* Y2(O2)3 in R-3c, rhombohedral: DFT-r2SCAN V/N 11.5 A^3/atom
* MgVO2 in Fd-3m, cubic: DFT-r2SCAN V/N 9.6 A^3/atom
* Ti2Ni8IrPtAl4 in Pmmm, orthorhombic: DFT-r2SCAN V/N 12.3 A^3/atom
* La2CBr in R-3m, rhombohedral: r2SCAN+rVV10 V/N 24.7 A^3/atom
* ZrTa3Re4 in R3m: DFT-r2SCAN V/N 17.3 A^3/atom
* γ-elemental nitrogen: r2SCAN+rVV10 V/N 20.2 A^3/atom
* ZrNb2AlC2 in Cmcm, orthorhombic: DFT-r2SCAN V/N 14.2 A^3/atom
* CaTi3N4 in R-3m, rhombohedral: DFT-r2SCAN V/N 10.4 A^3/atom
* V2ReCo in P4/mmm, tetragonal: DFT-r2SCAN V/N 13.0 A^3/atom
* Zr6CuSn2 in P-62m: r2SCAN+rVV10 V/N 21.6 A^3/atom
* Na2AlSi3ON5 in Pc, monoclinic: DFT-r2SCAN V/N 10.8 A^3/atom
* Be5Zn7P8 in P-4m2: DFT-r2SCAN V/N 16.1 A^3/atom
* NaMg2AlS4 in I-42m, tetragonal: DFT-r2SCAN V/N 22.7 A^3/atom
* BiScHf2O8 in P2, monoclinic: DFT-r2SCAN V/N 12.4 A^3/atom
* Mn2Fe3B2 in I4_1/amd, tetragonal: DFT-r2SCAN V/N 9.8 A^3/atom
* ThMnGeO in P4/nmm, tetragonal: DFT-r2SCAN V/N 17.7 A^3/atom
* Na4Sr4ZrTiO10 in P4, tetragonal: DFT-r2SCAN V/N 14.3 A^3/atom
* TaW3B2 in Fmm2, orthorhombic: DFT-r2SCAN V/N 12.6 A^3/atom
* Mg3S4 in P-3m1, trigonal: DFT-r2SCAN V/N 18.7 A^3/atom
* CaIn2 in P6_3/mmc, hexagonal: DFT-r2SCAN V/N 27.0 A^3/atom
* Ti6BeGe2 in P-62m, hexagonal: DFT-r2SCAN V/N 15.7 A^3/atom
* Ti4GeC5 in P3m1, trigonal: DFT-r2SCAN V/N 10.6 A^3/atom
* BaCdAsF in P4/nmm, tetragonal: r2SCAN+rVV10 V/N 23.0 A^3/atom
* Er4Ir7Ga6 in Im-3m, cubic: DFT-r2SCAN V/N 16.9 A^3/atom